DFT results

[DFT (r2SCAN)] tetragonal Ac2ZnO4 (space group No. 139): energy separation between the highest and second-highest valence bands at the VBM k-point = 2.04 eV, minimum CB to CB+1 separation ΔE_min around the CBM = 1.43 eV, minimum splitting between the top two valence bands near the VBM = 1.60 eV